Calculated properties

With ωB97M(2)//PBE0-D3(BJ), we obtain for the gas-phase reaction Ti(NiPr2)(OMe)3 → TiH(OMe)3 + iPrN=CMe2 (remark: not checked against measurements) a heat of reaction at 298 K (ΔH, negative if exothermic) of 166.0 kJ mol⁻¹.
Calculations on the gas-phase protolysis SiH2I2 + HCl → SiH2ClI + HI with PW6B95-D3(BJ)//ωB97X-D3(BJ) yield a heat of reaction ΔH at 298 K of -12.0 kJ mol⁻¹.
Calculations on the gas-phase reaction InH2(nPr) → InH3 + propene with CCSD(T)//PBE0-D3(BJ) (remark: not checked against measurements) yield a heat of reaction at 298 K (ΔH, negative if exothermic) of 91.3 kJ mol⁻¹.
Calculations on the gas-phase reaction SeH(OSiMe3) → Se + SiMe3(OH) with ωB97M(2)//PBE0-D3(BJ) (remark: not checked against measurements) yield a heat of reaction at 298 K (ΔH, negative if exothermic) of 90.6 kJ mol⁻¹.
With PBE0-D3(BJ)//ωB97X-D3(BJ), we obtain for the metathesis reaction MoO₂Br₂ + SiH₂I₂ → MoO₂BrI + SiH₂BrI in the gas phase (remark: not checked against measurements) a heat of reaction ΔH at 298 K of -4.8 kJ mol⁻¹.
Calculations on the gas-phase reaction WO2I2 + H2 → WO2HI + HI with PBE0-D3(BJ) (remark: not checked against measurements) yield a heat of reaction at 298 K (ΔH, negative if exothermic) of 119.8 kJ mol⁻¹ and a ΔS(298 K, 1 bar) for the reaction of 37 J/(mol K).
Calculations on the gas-phase reaction MoOI4 → MoI4 + O with r2SCAN+rVV10//PBE0-D3(BJ) (remark: not checked against measurements) yield a ΔH_rxn at 298 K of 477.9 kJ mol⁻¹.
With CCSD(T)//ωB97X-D3(BJ), we obtain for the gas-phase ligand exchange Al(CH3CH(CH3)O)(CH3)2 + Si2H6 → AlH(CH3CH(CH3)O)(CH3) + CH3SiH2SiH3 (remark: not checked against measurements) a heat of reaction ΔH at 298 K of 6.0 kJ mol⁻¹.
With CCSD(T)//PBE0-D3(BJ), we obtain for the gas-phase reaction AlH2Et → AlH3 + C2H4 (remark: not checked against measurements) a heat of reaction at 298 K (ΔH, negative if exothermic) of 114.4 kJ mol⁻¹.
With PBE0-D3(BJ), we obtain for the gas-phase reaction Ge(OtBu)4 + H2O → Ge(OH)(OtBu)3 + tBuOH (remark: not checked against measurements) a heat of reaction at 298 K (ΔH, negative if exothermic) of 6.6 kJ mol⁻¹ and a ΔS(298 K, 1 bar) for the reaction of 57 J/(mol K).
With ωB97M-V//ωB97X-D3(BJ), we obtain for the gas-phase reaction MoO2Br2 + SiF(OH)(OSiH3)2 → MoO2(OSiF(OSiH3)2)Br + HBr (second reactant: a molecular model of a silanol beside a fluoride; surface modeled: silica) (remark: not checked against measurements) a heat of reaction ΔH at 298 K of 5.2 kJ mol⁻¹, a molar Gibbs energy change on reaction at 100 °C and a pressure of 1 bar of 26.9 kJ mol⁻¹, a molar Gibbs energy change on reaction at 200 °C and a pressure of 1 bar of 32.8 kJ mol⁻¹, a molar Gibbs energy change on reaction at 300 °C and a pressure of 1 bar of 38.7 kJ mol⁻¹ and a molar Gibbs energy change on reaction at 400 °C and a pressure of 1 bar of 44.5 kJ mol⁻¹.
Calculations on the gas-phase reaction Sn(OtBu)2 → Sn(OH)(OtBu) + Me2C=CH2 with PBE0-D3(BJ) (remark: not checked against measurements) yield a heat of reaction at 298 K (ΔH, negative if exothermic) of 62.4 kJ mol⁻¹ and a ΔS(298 K, 1 bar) for the reaction of 187 J/(mol K).